Computed values

| Crystal | Symmetry | Case | Theory | Remark | Result |
|---|---|---|---|---|---|
| monoclinic ZrO2 | P21/c | vanadium (V, which isn't a vacancy) on Zr's site, net spin 1 μB at charge 0 and 2 μB at charge -1 | DFT (r2SCAN) | such energies were too low in their lab check | vertical luminescence energy for conduction-band electron capture, initial defect charge 0 0.99 eV; Franck-Condon photoionization energy for electron release from charge -1 2.98 eV |
| bare 4H-SiC(11-20) | - | C atom (bonded to 3 H and O) of intact adsorbed MeOH, coverage 0.93 × 10¹⁴ cm⁻² | r²SCAN ΔSCF on r²SCAN+rVV10 geometries | not checked against measurements; at best metastable, as a reacted form is lower | initial-state part of the C 1s shift (relative to C bonded to 3 H and O in gaseous MeOH) 1.61 eV |
| interstitial O near the interface of amorphous Al2O3 on amorphous InGaZn4O7 | - | 0.1 Å into the amorphous Al2O3 from interface 1, bonded to 2 O at charge +2, bonded to 2 Al + 3 Zn at charge -2 | hybrid DFT (HSE06) | one site in one model; shallow levels aren't counted; includes a wider rearrangement of the stack; the defect moves or rebonds away from this site | equilibrium charge state for E_F = E_VBM of a-InGaZn4O7 2 e; thermodynamically stable charge state for E_F at the a-InGaZn4O7 CBM -2 e |
| aminated m-HfO2(001) with 3.8 bridging NH2 and 3.8 bridging OH per nm² | - | etch step *Hf + *OH + HF(g) → *Hf-F + H2O(g) (HF turning OH into H2O), periodic surface cell, 1.06 nm² in area | RPBE//r²SCAN+rVV10 | not checked against measurements; other bonds change too; the path doesn't form the gaseous product; the surface is metastable, as it has a lower form | transition-state energy relative to the adsorbed products 0.26 eV |
| α-cristobalite SiO2(101) with 4.9 single silanols per nm² | - | band of the Si-O stretch of OH bonded to Si (mixed with the motion of the slab's own bonds; the lower in wavenumber of 2 such; one mode per cell) at the reacting site before the step O-HfCl3* + H2O → O-HfCl2(OH)* + HCl (earlier: HfCl4 binds at O-H and loses Cl as HCl), 1.6 nm² cell | DFT (PBEsol) | such values missed their lab check in r2SCAN+rVV10 | ω_harm 909 cm⁻¹ |
| amorphous Na2Si2O5 with one added Co atom | - | net charge +2, Fermi energy at midgap, cell average over ground-state sites | HSE06 on r²SCAN geometries | not checked against measurements; a learned potential made the glass | dissolution energy with respect to a free Co atom -3.57 eV |
| antiferrodistortive SrTiO3 | - | silver-for-titanium substitution, charge -2, spin 1/2, about Ci symmetry, nucleus: Sr with 12 O at 2.54 to 3.13 Å, 3.41 Å from the atom with the most spin, mean of 4 alike | r²SCAN on HSE06 geometries | some of the distortion may be the host's own; the isotropic part lacks core polarization | isotropic ⁸⁷Sr hyperfine coupling constant 0.94 MHz; dipolar hyperfine coupling constant T of ⁸⁷Sr (A∥ = a_iso + 2T) -0.02 MHz |
| S diffusion along the Σ9 (221)[1-10] symmetric tilt grain boundary in fcc Ir | - | - | RPBE | the same calculation in r2SCAN missed its lab check | migration barrier of the S_Ir–V_Ir complex in the [1-10] direction 1.81 eV; migration barrier of the S_Ir–V_Ir complex in the [11-4] direction 1.94 eV; E_m(S_i) along [1-10], interstitial or interstitialcy 0.71 eV; E_m(S_i) along [11-4], interstitial or interstitialcy 3.13 eV |
| individual Al adatom at the Re(0001) B-step with triangular microfacets | - | - | transition-state theory on PBEsol with r²SCAN+rVV10's prefactor | the same calculation in r2SCAN+rVV10 missed its lab check on barriers | single-path hop rate of a step-attached adatom along the step foot at 25 °C 5.3e+06 s⁻¹; single-path hop rate of a step-attached adatom along the step foot at 100 °C 7.9e+07 s⁻¹; single-path hop rate of a step-attached adatom along the step foot at 250 °C 1.7e+09 s⁻¹; single-path hop rate of a step-attached adatom along the step foot at 400 °C 9.6e+09 s⁻¹ |
| AlF3 + (CH3)3CNH2 → Al((CH3)3CNH)F2 + HF (protonolysis, gas phase) | - | - | PBE0-D3(BJ)//ωB97X-D3(BJ) | - | molar reaction enthalpy Δ_rH at T = 298 K 72.4 kJ mol⁻¹ |
| polar orthorhombic (Pca21) Hf0.5Zr0.5O2 with Ba on 6.25% of the cation sites and compensating vacancies on 3.12% of the O sites | - | (001) film at +2% biaxial strain, one quasi-random Hf15Zr15Ba2O62 cell, uniform polarization reversal with oxygen crossing the cation planes, through Pbcm | DFT-LDA | not checked against measurements | polarization reversal barrier 123.8 meV per formula unit; energy difference between the reversed and initial states at fixed dopant positions 0.3 meV per formula unit; P_sp (half the switching charge along c) 62.2 μC cm⁻² |
| (110) face of silicon with F at a coverage of 0.8 nm⁻² substituting for H in an original termination of one H per outermost atom | - | recoil ejection of F from the surface, momentum imparted along the outward normal to the topmost atom, F, held to the surface by 1 F-Si bond, 1.25 nm² surface cell at 0 K | r²SCAN molecular dynamics | this method missed its lab check on differences between elements' cohesive energies; from the kinematics of one elastic head-on hit from behind, so not a sputtering threshold | minimum He projectile energy E_min for the threshold recoil 12.0 eV; minimum Ne projectile energy E_min for the threshold recoil 6.91 eV; minimum Ar projectile energy E_min for the threshold recoil 7.90 eV; minimum Kr projectile energy E_min for the threshold recoil 11.4 eV; minimum Xe projectile energy E_min for the threshold recoil 15.6 eV; electron energy at which the maximum energy transfer T_max equals the threshold recoil energy 56.6 keV |